Simulation summary

When In2ScGaO6 (indium scandium gallium oxide) (space group R3) is calculated with PW91, the mixing energy relative to InScO3 and InGaO3 in the R3c structure is 2.255 meV atom⁻¹.